DFT results

crystal & system & theory & remark & thermochemical threshold energy at 0 K [eV] \\
\hline
electron-induced loss of a singly charged hydrogen cation from gas-phase ZnH(SiH$_3$) leaving neutral Zn(SiH$_3$) and 2 free electrons & - & ωB97M-V//ωB97X-D3(BJ) & not checked against measurements & 16.71 \\
gas-phase dissociative ionization e⁻ + HiPr-amd → CH3CHNHC(CH3)NCH(CH3)2⁺ + CH3 + 2 e⁻ & parent molecule: N,N'-diisopropylacetamidine & B2GP-PLYP-D3(BJ)//ωB97X-D3(BJ) & this method's mean absolute error is over its lab check's limit & 8.86 \\
gas-phase dissociative electron attachment e⁻ + SbH2(NMe2) → SbH2⁻ + NMe2 & - & CCSD(T)//ωB97X-D3(BJ) & not checked against measurements & 0.74 \\
gas-phase negative ion formation via e⁻ + PH(CF$_3$) → P(CF$_3$)⁻ + H & - & B2GP-PLYP-D3(BJ)//ωB97X-D3(BJ) & not checked against measurements & 1.44 \\
gas-phase dissociative ionization e⁻ + SiMe3(vinyl) → SiMe2(vinyl) + CH3⁺ + 2 e⁻ & - & B2GP-PLYP-D3(BJ)//ωB97X-D3(BJ) & not checked against measurements & 13.56 \\
gas-phase dissociative ionization e⁻ + Fe(CO)4(SMe2) → Fe(CO)3(SMe2) + CO⁺ + 2 e⁻ & - & PBE0-D3(BJ)//ωB97X-D3(BJ) & not checked against measurements; the double hybrid and the other functionals disagree; a ground state's spin is unsure & 15.32 \\
reaction InCl$_2$(NC$_4$H$_8$)(g) + e⁻ → InCl$_2$(g) + NC$_4$H$_8$⁻(g) & ligand: pyrrolidino & PBE0-D3(BJ)//ωB97X-D3(BJ) & not checked against measurements & 1.73 \\
the gas-phase dissociative ionization e⁻ + InCl3(NMe3) → InCl3⁺ + NMe3 + 2 e⁻ & - & B2GP-PLYP-D3(BJ)//ωB97X-D3(BJ) & not checked against measurements & 12.67 \\
Li(OH)(g) + e⁻ → Li(g) + OH⁻(g) & - & PBE0-D3(BJ)//ωB97X-D3(BJ) & not checked against measurements & 2.52 \\
the gas-phase dissociative ionization e⁻ + MoO2(OH) → MoO2 + OH⁺ + 2 e⁻ & - & B2GP-PLYP-D3(BJ)//ωB97X-D3(BJ) & not checked against measurements & 17.84 \\
the gas-phase ion-pair formation e⁻ + IrCl(CO)3 → IrCl(CO)2⁻ + CO⁺ + e⁻ & - & ωB97M-V//ωB97X-D3(BJ) & not checked against measurements & 13.65 \\
the gas-phase dissociative ionization e⁻ + Si(vinyl)F2 → SiF2⁺ + C2H3 + 2 e⁻ & - & r2SCAN-D4//ωB97X-D3(BJ) & not checked against measurements & 12.68 \\